Computed values

RPBE on r²SCAN+rVV10 geometries gives the Mo(110)/w-Al0.67Sc0.33N(0001)/Mo(110) capacitor in short circuit (8 cation planes thick, ordered alloy with zigzag chains of the rarer cation, bcc Mo strained to fit the film, abrupt single-domain model, with Ta in place of the metal of the electrode's first plane at its top interface, polarized toward the top interface) (remark: not checked against measurements) a shift of the electron Schottky barrier at the upper interface relative to the unmodified interface of 0.03 eV.
r²SCAN+rVV10 predicts that a shorted parallel-plate capacitor made of (0001)-oriented WZ Al0.67Sc0.33N and (111)-oriented, titanium-terminated TiN electrodes (8 cation planes thick, ordered alloy with zigzag chains of the minority cation, rock-salt TiN strained to the film, abrupt single-domain model, Pt replacing the metal in the electrode's first plane at the top interface, P pointing away from the top interface) (remark: not checked against measurements; the electrode is strained by up to 5.6%; an electrode reconstructed) has a shift of the electron Schottky barrier at the upper interface relative to the unmodified interface of 0.95 eV.